Q: What does transition-state theory on r2SCAN+rVV10 give for Mo(CO)6 adsorbed on amine-functionalized monoclinic HfO$_{2}$(001) bearing 3.8 bridging NH$_{2}$ and 3.8 bridging OH groups per square nanometer (at a gas pressure of 10 Pa, in a 1.06 nm² simulation cell) (remark: not checked against measurements; the slab has a lower form)?
A: The log10 θ$_{eq}$ of the intact molecule at 250 °C, neglecting reactions is -7.7.

Q: What does transition-state theory on rev-vdW-DF2//r2SCAN+rVV10 give for (cyclopentadienyl)tris(dimethylamido)hafnium adsorbed on a full inhibitor layer of 1-octanethiol (bound by OctSH → C8H17S* + ½ H2; 5.7 per nm²), less one molecule per cell, on pristine Ru(0001) (at a gas pressure of 10 Pa, in a 1.57 nm² simulation cell) (remark: not checked against measurements; the reference layer relaxed to a lower form; with estimated vibrations)?
A: The log10 θ$_{eq}$ of the intact molecule at 250 °C, neglecting reactions is -11.0.

Task: estimate the transition-state theory on r2SCAN+rVV10 result for tricarbonyl(trimethylenemethane)ruthenium adsorbed on a full inhibitor layer of octylphosphonic acid (bound by OctPO3H2 + OH* → PC8H18O3* + H2O; 4.1 per nm²), less one molecule per cell, on amorphous SiO$_{2}$ surface bearing 4.1 OH groups per nm² (at a gas pressure of 10 Pa, in a 1.45 nm² simulation cell) (remark: not checked against measurements; one patch of a glass that a learned potential made; the reference layer relaxed to a lower form; the slab has a lower form; with estimated vibrations).
Answer: log10 θ$_{eq}$ of the intact molecule at 250 °C, neglecting reactions -9.1

Q: What does transition-state theory on r2SCAN+rVV10 give for H2 adsorbed on a full inhibitor layer of butyl(dimethylamino)dimethylsilane (bound by SiMe2(nBu)(NMe2) → SiC8H20N* + ½ H2; 2.0 per nm²) on pristine W(110) (at a gas pressure of 10 Pa, in a 1.48 nm² simulation cell) (remark: this method missed its lab check on layers' densities and losses)?
A: The log10 θ$_{eq}$ of the intact molecule at 250 °C, neglecting reactions is -6.2.

Q: What does transition-state theory on r2SCAN+rVV10 give for AlCl3 adsorbed on a full inhibitor layer of butanethiol (bound by BuSH → C4H9S* + ½ H2; 5.9 per nm²) on pristine Mo(110) (at a gas pressure of 10 Pa, in a 1.54 nm² simulation cell) (remark: not checked against measurements; with estimated vibrations)?
A: The log10 θ$_{eq}$ of the intact molecule at 250 °C, neglecting reactions is -7.8.

Task: estimate the transition-state theory on rev-vdW-DF2//r2SCAN+rVV10 result for tris(acetylacetonato)iridium adsorbed on amorphous Si3N4 with 4.3 NH2 and 4.3 NH per nm² (2.33 nm² cell, gas at 10 Pa) (remark: not checked against measurements; one patch of a glass that a learned potential made; the slab has a lower form).
Answer: log10 θ$_{eq}$ of the intact molecule at 250 °C, neglecting reactions -7.7

Q: What does transition-state theory on optB88-vdW//r2SCAN+rVV10 give for Mo(CO)6 adsorbed on a full inhibitor layer of butyltrihydroxysilane (bound by Si(nBu)(OH)3 → SiC4H11O3* + ½ H2; 5.6 per nm²), less one molecule per cell, on clean (100) surface of TiN (at a gas pressure of 10 Pa, in a 1.78 nm² simulation cell) (remark: not checked against measurements; its electronic state is in doubt; with estimated vibrations)?
A: The log10 θ$_{eq}$ of the intact molecule at 250 °C, neglecting reactions is -5.6.

Q: What does transition-state theory on r2SCAN+rVV10 give for tricarbonyl(trimethylenemethane)ruthenium adsorbed on a full inhibitor layer of HCOOH (bound by HCOOH → CHO2* + ½ H2; 6.7 per nm²), less one molecule per cell, on pristine Cu(111) (at a gas pressure of 10 Pa, in a 1.48 nm² simulation cell) (remark: not checked against measurements; with estimated vibrations)?
A: The log10 θ$_{eq}$ of the intact molecule at 250 °C, neglecting reactions is -6.9.

Q: What does transition-state theory on optB88-vdW//r2SCAN+rVV10 give for HfCl4 adsorbed on a full inhibitor layer of aniline (bound by aniline → aniline*; 1.3 per nm²), less one molecule per cell, on bare Ir(111) (1.59 nm² cell, gas at 10 Pa) (remark: not checked against measurements; a better pose may have been missed; with estimated vibrations)?
A: The log10 θ$_{eq}$ of the intact molecule at 250 °C, neglecting reactions is 0.0.

Q: What does transition-state theory on optB88-vdW//r2SCAN+rVV10 give for H2 adsorbed on wurtzite CoO(0001) with 5.7 bridging OH per nm² (a model of cobalt's native oxide), carrying the product of MoO2Cl2 → MoO2Cl* + Cl* (at a gas pressure of 10 Pa, in a 1.40 nm² simulation cell) (remark: not checked against measurements; this method nearly closes the oxide's gap)?
A: The log10 θ$_{eq}$ of the intact molecule at 250 °C, neglecting reactions is -7.7.